{"formula": "Ti3GeO8", "sg": "C222", "case": "hole carriers", "xc": "HSE06 + spin-orbit coupling", "thermopower at 900 K for a doping level of 1e+18 cm⁻³ [μV K⁻¹]": 870, "thermopower at 900 K for a doping level of 1e+19 cm⁻³ [μV K⁻¹]": 672, "thermopower at 900 K for a doping level of 1e+20 cm⁻³ [μV K⁻¹]": 474, "thermopower at 900 K for a doping level of 1e+21 cm⁻³ [μV K⁻¹]": 280}
{"formula": "Hg2Cd2ZnSe5", "sg": "I-4m2", "case": "hole carriers", "xc": "HSE06 + spin-orbit coupling", "thermopower at 900 K for a doping level of 1e+18 cm⁻³ [μV K⁻¹]": 223, "thermopower at 900 K for a doping level of 1e+19 cm⁻³ [μV K⁻¹]": 445, "thermopower at 900 K for a doping level of 1e+20 cm⁻³ [μV K⁻¹]": 263, "thermopower at 900 K for a doping level of 1e+21 cm⁻³ [μV K⁻¹]": 109}
{"formula": "ordered In0.75Al0.25Sb", "sg": "P-43m", "case": "electrons as charge carriers", "xc": "HSE06 + spin-orbit coupling", "thermopower at 900 K for a doping level of 1e+18 cm⁻³ [μV K⁻¹]": -300, "thermopower at 900 K for a doping level of 1e+19 cm⁻³ [μV K⁻¹]": -192, "thermopower at 900 K for a doping level of 1e+20 cm⁻³ [μV K⁻¹]": -152}
{"formula": "CaYCuTe2Se", "sg": "Cmcm", "case": "hole carriers", "xc": "HSE06 + spin-orbit coupling", "thermopower at 900 K for a doping level of 1e+18 cm⁻³ [μV K⁻¹]": 559, "thermopower at 900 K for a doping level of 1e+19 cm⁻³ [μV K⁻¹]": 376, "thermopower at 900 K for a doping level of 1e+20 cm⁻³ [μV K⁻¹]": 207, "thermopower at 900 K for a doping level of 1e+21 cm⁻³ [μV K⁻¹]": 84}
{"formula": "C4H7InO5", "sg": "Cmcm", "case": "electrons as charge carriers", "xc": "r2SCAN + spin-orbit coupling", "thermopower at 900 K for a doping level of 1e+18 cm⁻³ [μV K⁻¹]": -616, "thermopower at 900 K for a doping level of 1e+19 cm⁻³ [μV K⁻¹]": -418, "thermopower at 900 K for a doping level of 1e+20 cm⁻³ [μV K⁻¹]": -228, "thermopower at 900 K for a doping level of 1e+21 cm⁻³ [μV K⁻¹]": -80}
{"formula": "LaYZn2As2O2", "sg": "P4mm", "case": "electrons as charge carriers", "xc": "r2SCAN + spin-orbit coupling", "thermopower at 900 K for a doping level of 1e+18 cm⁻³ [μV K⁻¹]": -532, "thermopower at 900 K for a doping level of 1e+19 cm⁻³ [μV K⁻¹]": -344, "thermopower at 900 K for a doping level of 1e+20 cm⁻³ [μV K⁻¹]": -181, "thermopower at 900 K for a doping level of 1e+21 cm⁻³ [μV K⁻¹]": -97}
{"formula": "Ag2HgSnTe2Se2", "sg": "C2", "case": "electrons as charge carriers", "xc": "HSE06 + spin-orbit coupling", "thermopower at 900 K for a doping level of 1e+18 cm⁻³ [μV K⁻¹]": -168, "thermopower at 900 K for a doping level of 1e+19 cm⁻³ [μV K⁻¹]": -161, "thermopower at 900 K for a doping level of 1e+20 cm⁻³ [μV K⁻¹]": -113}
{"formula": "ordered ZnTe0.5S0.5", "sg": "Cm", "case": "electrons as charge carriers", "xc": "r2SCAN + spin-orbit coupling", "thermopower at 900 K for a doping level of 1e+18 cm⁻³ [μV K⁻¹]": -411, "thermopower at 900 K for a doping level of 1e+19 cm⁻³ [μV K⁻¹]": -223, "thermopower at 900 K for a doping level of 1e+20 cm⁻³ [μV K⁻¹]": -100}
{"formula": "Ba3SeS2", "sg": "P-3m1", "case": "hole carriers", "xc": "HSE06 + spin-orbit coupling", "thermopower at 900 K for a doping level of 1e+18 cm⁻³ [μV K⁻¹]": 752, "thermopower at 900 K for a doping level of 1e+19 cm⁻³ [μV K⁻¹]": 554, "thermopower at 900 K for a doping level of 1e+20 cm⁻³ [μV K⁻¹]": 358, "thermopower at 900 K for a doping level of 1e+21 cm⁻³ [μV K⁻¹]": 179}
{"formula": "In2Te2Se", "sg": "Cc", "case": "hole carriers", "xc": "HSE06 + spin-orbit coupling", "thermopower at 900 K for a doping level of 1e+18 cm⁻³ [μV K⁻¹]": 633, "thermopower at 900 K for a doping level of 1e+19 cm⁻³ [μV K⁻¹]": 436, "thermopower at 900 K for a doping level of 1e+20 cm⁻³ [μV K⁻¹]": 250, "thermopower at 900 K for a doping level of 1e+21 cm⁻³ [μV K⁻¹]": 97}
{"formula": "InOBr", "sg": "Pmmn", "case": "hole carriers", "xc": "HSE06 + spin-orbit coupling", "thermopower at 900 K for a doping level of 1e+18 cm⁻³ [μV K⁻¹]": 772, "thermopower at 900 K for a doping level of 1e+19 cm⁻³ [μV K⁻¹]": 574, "thermopower at 900 K for a doping level of 1e+20 cm⁻³ [μV K⁻¹]": 377, "thermopower at 900 K for a doping level of 1e+21 cm⁻³ [μV K⁻¹]": 194}
{"formula": "Sr3GaN3", "sg": "P6_3/m", "case": "hole carriers", "xc": "r2SCAN + spin-orbit coupling", "remark": "The undoped crystal's own electrons and holes change the coefficient by 10 μV/K or more up to 10¹⁹ per cm³ at 900 K, and the second set's often at heavier doping and lower temperature too. Those values, of which some even have their sign reversed, hang on the gap, and on giving electrons and holes the same relaxation time. r2SCAN usually makes a gap too narrow. HSE06 gives these bands a gap of 1.43 eV", "thermopower at 900 K for a doping level of 1e+18 cm⁻³ [μV K⁻¹]": -175, "thermopower at 900 K for a doping level of 1e+19 cm⁻³ [μV K⁻¹]": 578, "thermopower at 900 K for a doping level of 1e+20 cm⁻³ [μV K⁻¹]": 434, "thermopower at 900 K for a doping level of 1e+21 cm⁻³ [μV K⁻¹]": 241}
{"formula": "Sc2Se3", "sg": "Fddd", "case": "holes", "xc": "HSE06 + spin-orbit coupling", "thermopower at 900 K for a doping level of 1e+18 cm⁻³ [μV K⁻¹]": 589, "thermopower at 900 K for a doping level of 1e+19 cm⁻³ [μV K⁻¹]": 393, "thermopower at 900 K for a doping level of 1e+20 cm⁻³ [μV K⁻¹]": 205, "thermopower at 900 K for a doping level of 1e+21 cm⁻³ [μV K⁻¹]": 67}
{"formula": "BaCaSiS4", "sg": "P2_1/m", "case": "electrons as charge carriers", "xc": "HSE06 + spin-orbit coupling", "thermopower at 900 K for a doping level of 1e+18 cm⁻³ [μV K⁻¹]": -612, "thermopower at 900 K for a doping level of 1e+19 cm⁻³ [μV K⁻¹]": -415, "thermopower at 900 K for a doping level of 1e+20 cm⁻³ [μV K⁻¹]": -224, "thermopower at 900 K for a doping level of 1e+21 cm⁻³ [μV K⁻¹]": -76}
{"formula": "LiTbO2", "sg": "Pnma", "case": "hole carriers", "xc": "r2SCAN + spin-orbit coupling", "remark": "The holes are so heavy that they may hop rather than move in bands, which the calculation assumes", "thermopower at 900 K for a doping level of 1e+18 cm⁻³ [μV K⁻¹]": 895, "thermopower at 900 K for a doping level of 1e+19 cm⁻³ [μV K⁻¹]": 697, "thermopower at 900 K for a doping level of 1e+20 cm⁻³ [μV K⁻¹]": 498, "thermopower at 900 K for a doping level of 1e+21 cm⁻³ [μV K⁻¹]": 300}
{"formula": "cubic LaAlO3", "sg": "Pm-3m", "case": "electrons as charge carriers", "xc": "r2SCAN + spin-orbit coupling", "thermopower at 900 K for a doping level of 1e+18 cm⁻³ [μV K⁻¹]": -626, "thermopower at 900 K for a doping level of 1e+19 cm⁻³ [μV K⁻¹]": -428, "thermopower at 900 K for a doping level of 1e+20 cm⁻³ [μV K⁻¹]": -236, "thermopower at 900 K for a doping level of 1e+21 cm⁻³ [μV K⁻¹]": -82}
{"formula": "MgZn3W4O16", "sg": "P2", "case": "hole carriers", "xc": "HSE06 + spin-orbit coupling", "thermopower at 900 K for a doping level of 1e+18 cm⁻³ [μV K⁻¹]": 829, "thermopower at 900 K for a doping level of 1e+19 cm⁻³ [μV K⁻¹]": 630, "thermopower at 900 K for a doping level of 1e+20 cm⁻³ [μV K⁻¹]": 432, "thermopower at 900 K for a doping level of 1e+21 cm⁻³ [μV K⁻¹]": 237}
{"formula": "SrMg(SO4)2", "sg": "R-3", "case": "electrons as charge carriers", "xc": "HSE06 + spin-orbit coupling", "thermopower at 900 K for a doping level of 1e+18 cm⁻³ [μV K⁻¹]": -542, "thermopower at 900 K for a doping level of 1e+19 cm⁻³ [μV K⁻¹]": -345, "thermopower at 900 K for a doping level of 1e+20 cm⁻³ [μV K⁻¹]": -163}
{"formula": "ordered Mg0.5Cd0.5Te", "sg": "P3m1", "case": "electrons as charge carriers", "xc": "r2SCAN + spin-orbit coupling", "thermopower at 900 K for a doping level of 1e+18 cm⁻³ [μV K⁻¹]": -642, "thermopower at 900 K for a doping level of 1e+19 cm⁻³ [μV K⁻¹]": -445, "thermopower at 900 K for a doping level of 1e+20 cm⁻³ [μV K⁻¹]": -250, "thermopower at 900 K for a doping level of 1e+21 cm⁻³ [μV K⁻¹]": -86}
{"formula": "BaTa2O6", "sg": "P-31m", "case": "hole carriers", "xc": "HSE06 + spin-orbit coupling", "thermopower at 900 K for a doping level of 1e+18 cm⁻³ [μV K⁻¹]": 727, "thermopower at 900 K for a doping level of 1e+19 cm⁻³ [μV K⁻¹]": 530, "thermopower at 900 K for a doping level of 1e+20 cm⁻³ [μV K⁻¹]": 338, "thermopower at 900 K for a doping level of 1e+21 cm⁻³ [μV K⁻¹]": 180}
{"formula": "MgB7", "sg": "Imma", "case": "electrons as charge carriers", "xc": "r2SCAN + spin-orbit coupling", "thermopower at 900 K for a doping level of 1e+18 cm⁻³ [μV K⁻¹]": -690, "thermopower at 900 K for a doping level of 1e+19 cm⁻³ [μV K⁻¹]": -492, "thermopower at 900 K for a doping level of 1e+20 cm⁻³ [μV K⁻¹]": -294, "thermopower at 900 K for a doping level of 1e+21 cm⁻³ [μV K⁻¹]": -102}
{"formula": "LaP2", "sg": "Cc", "case": "electrons as charge carriers", "xc": "r2SCAN + spin-orbit coupling", "remark": "The undoped crystal's own electrons and holes change the coefficient by 10 μV/K or more up to 10¹⁸ per cm³ at 900 K, and the second set's often at heavier doping and lower temperature too. Those values hang on the gap, and on giving electrons and holes the same relaxation time. r2SCAN usually makes a gap too narrow. HSE06 gives these bands a gap of 1.02 eV", "thermopower at 900 K for a doping level of 1e+18 cm⁻³ [μV K⁻¹]": -416, "thermopower at 900 K for a doping level of 1e+19 cm⁻³ [μV K⁻¹]": -397, "thermopower at 900 K for a doping level of 1e+20 cm⁻³ [μV K⁻¹]": -220, "thermopower at 900 K for a doping level of 1e+21 cm⁻³ [μV K⁻¹]": -82}
{"formula": "Ba2InSbS5", "sg": "Cmc21", "case": "holes", "xc": "HSE06 + spin-orbit coupling", "thermopower at 900 K for a doping level of 1e+18 cm⁻³ [μV K⁻¹]": 677, "thermopower at 900 K for a doping level of 1e+19 cm⁻³ [μV K⁻¹]": 478, "thermopower at 900 K for a doping level of 1e+20 cm⁻³ [μV K⁻¹]": 282, "thermopower at 900 K for a doping level of 1e+21 cm⁻³ [μV K⁻¹]": 94}
{"formula": "Sr2CaBi2", "sg": "P-3m1", "case": "electrons", "xc": "r2SCAN + spin-orbit coupling", "remark": "The undoped crystal's own electrons and holes change the coefficient by 10 μV/K or more up to 10¹⁸ per cm³ at 600 K and up to 10¹⁹ at 900 K, and the second set's often at heavier doping and lower temperature too. Those values hang on the gap, and on giving electrons and holes the same relaxation time. r2SCAN usually makes a gap too narrow. HSE06 gives these bands a gap of 0.32 eV", "thermopower at 900 K for a doping level of 1e+18 cm⁻³ [μV K⁻¹]": -138, "thermopower at 900 K for a doping level of 1e+19 cm⁻³ [μV K⁻¹]": -303, "thermopower at 900 K for a doping level of 1e+20 cm⁻³ [μV K⁻¹]": -191, "thermopower at 900 K for a doping level of 1e+21 cm⁻³ [μV K⁻¹]": -80}